Computed values

compound, space group, case, experimental value, method, remark, formation energy [eV per atom]
orthorhombic TaNbN2, Imm2, -, -, PBE, -, -1.2
Ta2W3N5, P-6m2, -, -, PET-OMat-S (machine-learned potential), -, -0.6
orthorhombic GaB3P4, Amm2, Ima2 ordering, -, PET-OMat-S (machine-learned potential), -, -0.2
hexagonal AgMg4As3, P-6m2, -, -, revPBE, -, -0.2
hexagonal AgAu4In, P-6m2, -, -, PBE, doubtful: it includes the strain energy of another functional's geometry, 0.0
rhombohedral Mg6HgTe7, R3m, -, -, PET-OMAD-S (machine-learned potential), -, -0.7
rhombohedral Cd2SSe, R3m, -, -, PBE, -, -0.6
RbAu5, P6/mmm, -, -, PBEsol, doubtful: it includes the strain energy of another functional's geometry, -0.1
tetragonal Cs2PbSnCl6, P4/m, -, -, RPBE, -, -1.7
trigonal AuAg2In, P3m1, -, -, r2SCAN+D3(BJ), doubtful: it includes the strain energy of another functional's geometry, 0.0
monoclinic Co3Ni3GeSi2, Pm, -, -, PBEsol, -, -0.4
δ-molybdenum mononitride, P6_3mc, -, MoN (phase not stated): formation enthalpy = -17 kcal/mol, WC, doubtful: it includes the strain energy of another functional's geometry, -0.6